Computed values

PtAu₁₅ intermetallic (P6̄m2, no. 187), neutral N interstitial (Nᵢ), 32-atom cell
functional: GGA-PBEsol
near-Fermi-level density of states (DOS, window half-width ≈ 0.4 eV): 0.359 states/eV per atom

iron silicide (Fe₅Si₃) (P6₃/mcm, no. 193), substitutional Rh impurity at the Si site (Rh_Si), 1 in 12
functional: GGA-PBEsol
near-Fermi-level density of states (DOS, window half-width ≈ 0.4 eV): 0.907 states/eV per atom
spin polarization near the Fermi level: -31.31 %
total magnetization of the cell: 32.92 μ_B
largest single-site spin moment (m_max): 2.327 μ_B

molybdenum silicide (MoSi₂) (Pnma, no. 62), substitutional As impurity at the Si site (As_Si) (10-fold site), 1 in 16
functional: DFT-LDA
near-Fermi-level density of states (DOS, window half-width ≈ 0.4 eV): 0.129 states/eV per atom

barium bismuth oxide (Ba₃Bi₄O₁₂) (Im3̄, no. 204), neutral native Bi interstitial (Biᵢ), 38-atom cell
functional: r²SCAN
near-Fermi-level density of states (DOS, window half-width ≈ 0.4 eV): 0.071 states/eV per atom

Pt₅Ag₃ intermetallic (Cmmm, no. 65), neutral vacancy on the Ag sublattice (V_Ag) (next to 4 Ag and 8 Pt), 32-atom cell
functional: r²SCAN
near-Fermi-level density of states (DOS, window half-width ≈ 0.4 eV): 0.799 states/eV per atom

Mn₃Al intermetallic (Pm3̄m, no. 221)
functional: DFT-LDA
near-Fermi-level density of states (DOS, window half-width ≈ 0.4 eV): 1.397 states/eV per atom
spin polarization near the Fermi level: 41.35 %
largest single-site spin moment (m_max): 1.331 μ_B
magnetocrystalline anisotropy energy E_MCA (positive favors an easy axis): 0.000 meV/atom
volumetric magnetocrystalline anisotropy Kmc (positive for easy axis, negative for easy plane): 0.000 MJ/m³
orbital moment m_orb of the most strongly magnetic element: 0.018 μ_B

SrPd4In (F-43m), K substituting for Sr, 25% K
functional: HSEsol
remark: doubtful
near-Fermi-level density of states (DOS, window half-width ≈ 0.4 eV): 0.336 states/eV per atom

nickel indium carbide (Ni₆In₂C) (Fm3̄m, no. 225), neutral native C interstitial (Cᵢ), 36-atom cell
functional: DFT-LDA
near-Fermi-level density of states (DOS, window half-width ≈ 0.4 eV): 0.578 states/eV per atom

MgCoSn intermetallic (P4/nmm, no. 129)
functional: GGA-PBEsol
near-Fermi-level density of states (DOS, window half-width ≈ 0.4 eV): 0.683 states/eV per atom
spin polarization near the Fermi level: 4.49 %
Hill-averaged shear modulus GH: 23.63 GPa
Young's modulus (Voigt–Reuss–Hill average): 64.09 GPa
C11: 126.6 GPa
C12: 23.84 GPa

radium platinum bismuth oxide (RaPtBiO₆) (P312, no. 149), neutral native O interstitial (Oᵢ), 27-atom cell
functional: GGA-PBEsol
near-Fermi-level density of states (DOS, window half-width ≈ 0.4 eV): 0.675 states/eV per atom

zirconium titanium selenide (ZrTiSe₄) (P2/m, no. 10)
functional: r²SCAN
near-Fermi-level density of states (DOS, window half-width ≈ 0.4 eV): 0.178 states/eV per atom

La7Ir3 (P63mc), neutral Ir-on-La antisite (site 3 of 3), 40-atom cell
functional: r²SCAN
near-Fermi-level density of states (DOS, window half-width ≈ 0.4 eV): 0.952 states/eV per atom

Ti₂NbSiC₄ (Pm, no. 6)
functional: GGA-PBEsol
remark: doubtful: the cells may differ in a second way, such as a distortion that only some of them made, so their differences needn't come from the stated change
near-Fermi-level density of states (DOS, window half-width ≈ 0.4 eV): 0.368 states/eV per atom

Fe₄Ir₇Ni intermetallic (P3̄m1, no. 164), substitutional Zn impurity at the Fe site (Zn_Fe) (site 2 of 2), 25% Zn
functional: OFR2
remark: doubtful
near-Fermi-level density of states (DOS, window half-width ≈ 0.4 eV): 0.958 states/eV per atom
spin polarization near the Fermi level: 4.83 %
total magnetization of the cell: 7.339 μ_B
largest single-site spin moment (m_max): 2.596 μ_B

scandium indium bismuth oxide (Sc₄InBiO) (P2₁/m, no. 11)
functional: r²SCAN
near-Fermi-level density of states (DOS, window half-width ≈ 0.4 eV): 0.774 states/eV per atom

titanium chromium aluminum carbide (Ti₃CrAl₂C₂) (P3m1, no. 156), substitutional Sc impurity at the Ti site (Sc_Ti) (site 3 of 3), 1 in 12
functional: GGA-PBEsol
near-Fermi-level density of states (DOS, window half-width ≈ 0.4 eV): 0.495 states/eV per atom

tantalum tungsten molybdenum phosphide (TaW₂MoP₄) (P3m1, no. 156), substitutional S impurity at the P site (S_P) (next to 3 Mo and 3 W), 1 in 16
functional: HISS
near-Fermi-level density of states (DOS, window half-width ≈ 0.4 eV): 0.317 states/eV per atom

TiMoPt₂Al₄ intermetallic (Pmm2, no. 25)
functional: GGA-PBEsol
near-Fermi-level density of states (DOS, window half-width ≈ 0.4 eV): 0.715 states/eV per atom

BaCuO2 (P4/mmm), neutral O vacancy, 32-atom cell
functional: HSE03
near-Fermi-level density of states (DOS, window half-width ≈ 0.4 eV): 0.160 states/eV per atom

TaW3S4Se4 (Pm)
functional: r²SCAN+rVV10
near-Fermi-level density of states (DOS, window half-width ≈ 0.4 eV): 0.265 states/eV per atom

cobalt platinum germanide (CoPtGe₂) (P2₁/m, no. 11), substitutional Au impurity at the Co site (Au_Co), 1 in 8
functional: vdW-DF2
near-Fermi-level density of states (DOS, window half-width ≈ 0.4 eV): 0.357 states/eV per atom

Co₂Ga₂Sn intermetallic (P3̄m1, no. 164), neutral vacancy on the Co sublattice (V_Co), 30-atom cell
functional: HSE
near-Fermi-level density of states (DOS, window half-width ≈ 0.4 eV): 0.429 states/eV per atom

NbNi₁₄Zn intermetallic (P4/mmm, no. 123)
functional: r²SCAN
near-Fermi-level density of states (DOS, window half-width ≈ 0.4 eV): 0.968 states/eV per atom
spin polarization near the Fermi level: -66.56 %
largest single-site spin moment (m_max): 0.984 μ_B

vanadium cobalt gallium selenide (V₃CoGaSe₈) (R3m, no. 160), neutral vacancy on the vanadium sublattice (v_V), 26-atom cell
functional: GGA-PBEsol
near-Fermi-level density of states (DOS, window half-width ≈ 0.4 eV): 0.528 states/eV per atom
spin polarization near the Fermi level: -10.04 %
total magnetization of the cell: 3.143 μ_B
largest single-site spin moment (m_max): 0.663 μ_B